Simulation summary

formula, symmetry, functional, theoretical band gap [eV]
BaSI, Immm, evGW0@PBEsol, 4.21